At the DFT (r2SCAN) level, the (10-11) twin boundary in corundum Al2O3 (remark: from thin grains and few k-points, so it can be tenths of an eV off; the two grains' band edges are offset, which narrows the gap; a lower structure may exist) shows a highest occupied level relative to the bulk valence band maximum of 0.38 eV and a lowest empty level relative to the bulk conduction band minimum of -0.16 eV.
At the DFT-PBEsol level, the Σ3 (55-7)/(-1-13) asymmetric tilt boundary with a [1-10] tilt axis in diamond-structured Si (remark: from thin grains and few k-points, so it can be tenths of an eV off; a lower structure may exist; the boundary was relaxed in a higher electronic state) shows a highest occupied level relative to the bulk valence band maximum of -0.15 eV and a lowest empty level relative to the bulk conduction band minimum of -0.27 eV.
According to DFT (r2SCAN), the Σ9 (111)/(-1-15)[1-10] asymmetric tilt grain boundary in diamond-cubic C (remark: from thin grains and few k-points, so it can be tenths of an eV off; the two grains' band edges are offset, which narrows the gap; the boundary was relaxed in a higher electronic state) has a highest occupied level relative to the bulk valence band maximum of -0.03 eV and a lowest empty level relative to the bulk conduction band minimum of -2.49 eV.
At the DFT (r2SCAN) level, the (102) twin boundary in the monoclinic phase of ZrO₂ (remark: from thin grains and few k-points, so it can be tenths of an eV off) shows a highest occupied level relative to the bulk valence band maximum of -0.04 eV and a lowest empty level relative to the bulk conduction band minimum of 0.10 eV.